DFT results

Hf3TiC4 (space group Cmmm)
functional: HSE06
remark: without LO-TO splitting
highest zone-center phonon frequency: 757 cm-1